First-principles data

Compound, Space group, Method, Mean atomic volume [Å³ per atom]
Be3HgTe4, "Pmn2_1, no. 31", r2SCAN+rVV10, 25.0
Ca3Cu4MgN4, P-4m2, r²SCAN, 14.3
Cd2Ca6As2S5, "R-3m, no. 166", r²SCAN, 23.6
AlTa2Ti2C3 MAX phase, -, r²SCAN, 12.2
NbTiCN, "P4/mmm, no. 123", r²SCAN, 10.4
Rb3KPd2Te2O10, Pmmn, r²SCAN, 15.3
PtBeMgO4, "Pnma, no. 62", r²SCAN, 9.9
Ba8O9, "R-3m, no. 166", r²SCAN, 20.9